First-principles data

formula, space group, method, maximum directional lattice thermal conductivity κ_lat at T = 300 K (BTE with HSE06 force constants) [W/mK]
Sr3GeN3, #148, HSE06, 4.89